First-principles data

According to HSE06 ΔSCF, a Hf atom (bonded to 6 O at 2.07 to 2.53 Å and 1 Hf at 3.24 Å; 1.7 Å from the defect's centre; 1.4 Å into the monoclinic HfO2 from the interface) at an O vacancy (charge 0; 0.7 Å into the monoclinic HfO2 from the interface) in a stack of layer of (001)-oriented m-HfO2 with an amorphous SiO2 underlayer (remark: atoms' shifts narrowly missed their lab check; one small model of the interface; the frozen core made Hf's shifts 21% too large in test molecules) has a Hf 4f XPS chemical shift from the mean line inside the monoclinic HfO2 layer of the defect-free stack of -0.69 eV.

At the DFT-r2SCAN level, the 11 non-hydroxyl O atoms (those within 4 Å of the defect) at interstitial H (charge +1; as a hydroxyl; nearest metals Zn at 2.4 Å, Ga at 2.4 Å, In at 2.4 Å, In at 2.5 Å and Zn at 2.6 Å) in amorphous In-Ga-Zn-O (In:Ga:Zn = 5:1:3) (remark: not checked against measurements; a learned potential made the glass; without the cell's charged background, about 0.2 eV higher per unit of positive charge) shows an average initial-state O 1s core-level binding energy shift relative to the same atoms in the defect-free structure of 0.12 eV.